optB88-vdW//rev-vdW-DF2 gives CH3CHNCH3* on Al-terminated NiAl(100) (remark: the same calculation in rev-vdW-DF2 missed its lab check on binding energies) a ΔG of adsorption at 200 °C and a pressure of 10 Pa, harmonic adsorbate model of -1.16 eV, a ΔG of adsorption at 300 °C and a pressure of 10 Pa, harmonic adsorbate model of -0.87 eV and a ΔG of adsorption at 400 °C and a pressure of 10 Pa, harmonic adsorbate model of -0.59 eV.